- adsorbate-free α-Al₂O₃(0001) surface, reaction MoF6 → MoF5* + F* (dissociative adsorption), 1.37 nm² supercell: HSE06-D3(BJ)//r²SCAN+rVV10 (remark: r2SCAN+rVV10 missed its lab check on barriers; a barrierless path may exist; a lower path may exist; the path was followed in a higher electronic state; the saddle covers only part of the step; the saddle may be that of another motion) energy of the transition state above the separated reactants -0.55 eV
- amorphous SiO₂ surface bearing 4.1 OH groups per nm², reaction O-H* + HfCl4 → O-HfCl3* + HCl at a full inhibitor layer of methanesulfonic acid (bound by MeSO3H + OH* → CH3SO3* + H2O; 3.4 per nm²), surface cell area 1.45 nm²: r²SCAN+rVV10 (remark: not checked against measurements; one patch of a glass that a learned potential made; the slab has a lower form) saddle-point energy relative to the isolated reactants 0.42 eV, activation barrier relative to the adsorbed state 1.75 eV, change in transition-state energy due to the inhibitor (inhibited − uninhibited, most favorable site on each) 1.15 eV, final-state energy with products adsorbed, relative to reactants at infinite separation 0.34 eV, reaction energy from the separated reactants to the separated products -0.19 eV